The removal of one surface atom as SiF(g) on OH-passivated 4H-SiC(0001) (one ligand per surface Si) with 3.1 Si–OH sites per nm² converted to Si–F (0.98 nm² surface cell) was studied in rev-vdW-DF2//r2SCAN+rVV10 (remark: not checked against measurements; an upper bound; on the hexagonally stacked one of this polytype's two terraces; the starting surface has a lower form), where its removal energy of the most easily removed site found, with surface species providing any ligands equals 9.32 eV.